First-principles data

Rb4MoSeS3 (space group R3m) | PET-OMat-S (machine-learned potential) | average volume per atom: 35 Å3/atom